Calculated properties

| formula | space group | functional | formation energy [eV atom⁻¹] |
|---|---|---|---|
| BeZn2PbTe4 | P-42m | HSE06 | -0.36 |